Calculated properties

| Compound | Symmetry | Method | Density of states at the Fermi energy [per eV per atom] |
|---|---|---|---|
| copper hafnium tin sulfide CuHfSnS<sub>3</sub> | Pmma | r2SCAN+rVV10 | 0.21 |
| Fe | R-3m | r2SCAN meta-GGA | 0.92 |
| CrFe5Al6 | Cmmm | r2SCAN meta-GGA | 0.50 |
| lanthanum iron carbide LaFe<sub>2</sub>C<sub>3</sub> | Cmcm | r2SCAN meta-GGA | 0.077 |
| MnPd<sub>15</sub>Au<sub>4</sub> intermetallic | P4/mmm | r2SCAN meta-GGA | 0.93 |
| Ca<sub>2</sub>MgPt<sub>3</sub>Zn<sub>4</sub> intermetallic | P-4m2 | r2SCAN meta-GGA | 0.35 |
| TiAu<sub>6</sub>In<sub>2</sub> intermetallic | C2/m | r2SCAN meta-GGA | 0.40 |
| BaAg<sub>5</sub>In<sub>2</sub> intermetallic | Immm | r2SCAN meta-GGA | 0.42 |
| Sc4PtAg3 | P4/mmm | r2SCAN meta-GGA | 0.66 |
| Ca<sub>2</sub>Pd<sub>3</sub>CuSn<sub>4</sub> intermetallic | P-4m2 | r2SCAN meta-GGA | 0.41 |
| LaNi2Sn | Pnma | r2SCAN meta-GGA | 0.38 |
| scandium iron silicide ScFeSi | I4/mmm | r2SCAN meta-GGA | 0.62 |